{"compound": "Ta3Cu", "space_group": "#223", "method": "PBEsol+DMFT", "computed band gap [eV]": 0.00}
{"compound": "ZrMo", "space_group": "#129", "method": "r2SCAN", "computed band gap [eV]": 0.00}
{"compound": "gamma-InSe", "space_group": "#160", "system": "-1% [1-100] uniaxial strain", "method": "evGW@r2SCAN", "computed band gap [eV]": 1.62, "experimental value": "unstrained InSe (γ, R3m): band gap 1.26 eV (single crystal, 300 K, direct)"}
{"compound": "L10 IrMn", "space_group": "#123", "system": "applied [110]–[001] shear of +5.4%", "method": "HSE06", "computed band gap [eV]": 0.00}
{"compound": "Y2ScAg3", "space_group": "#123", "system": "in the Y2ScCu3 lattice", "method": "HSE06", "computed band gap [eV]": 0.00}
{"compound": "KGaSi", "space_group": "P63/mmc", "method": "HSE06", "computed band gap [eV]": 0.73}
{"compound": "Mg6HfO8", "space_group": "Fm-3m", "method": "HSE06", "computed band gap [eV]": 6.21}
{"compound": "NbSbO5", "space_group": "P4/n", "method": "HSE06", "computed band gap [eV]": 3.76}